| crystal | space group | functional | result |
|---|---|---|---|
| AlYN2 | Pna2_1, #33 | r2SCAN meta-GGA | atomic volume 13.7 Å3/atom |
| ordered ZrSe1.5S1.5 | Pm, #6 | r²SCAN+rVV10 | shear modulus of elasticity 21 GPa; elastic modulus 53 GPa |